Calculated properties

formula & symmetry & functional & incompressibility [GPa] \\
\hline
Sr2Fe2O7 & Fd-3m & r²SCAN & 147 \\
Y6Sb5Te & C2/m & r2SCAN+rVV10 & 67 \\